DFT results

Compound	System	Functional	Remark	Change in formation energy at a hydrostatic volume change of -1.5% (charge -1, Fermi level at the valence band top) [meV]	Change in formation energy at a hydrostatic volume change of +1.5% (charge -1, Fermi level at the valence band top) [meV]	Change in formation energy at -2% biaxial strain in the (001) plane (charge -1, Fermi level at the valence band top) [meV]	Change in formation energy at +2% biaxial strain in the (001) plane (charge -1, Fermi level at the valence band top) [meV]	Change in formation energy at -1% strain under uniaxial stress along [100] (charge -1, Fermi level at the valence band top) [meV]	Change in formation energy at +1% strain under uniaxial stress along [100] (charge -1, Fermi level at the valence band top) [meV]
rutile SnO2	N_O center, lowest-energy configuration for each charge state	HSE06	not checked against measurements	69	-68	116	-103	14	-10